Simulation summary

α-PdCl2(110), reaction Pd(CF3COO)2* → Pd vacancy + Pd(CF3COO)2(g) at a top Pd atom (originally bonded to 4 Cl), 1.55 nm² cell by r²SCAN+rVV10 (remark: not checked against measurements) => ΔE_des of the etch product 3.69 eV